Calculations on an O atom (bonded to 3 In; to 4 In without the defect; 2.52 Å from the defect) at an O vacancy holding two H (charge 0; as two H on metals; the missing O was bonded to 3 In and 1 Ga; nearest metals Ga at 1.9 Å, In at 2.3 Å, In at 2.4 Å, In at 2.8 Å and In at 3.6 Å) in low-density amorphous InGaZnO4 (5.53 g/cm³) with r2SCAN meta-GGA (remark: such values missed their lab check; a learned potential made the glass; includes a lasting rearrangement of the glass) yield a ¹⁷O NMR quadrupolar coupling parameter C_Q of -4.15 MHz and a ηQ of 0.85.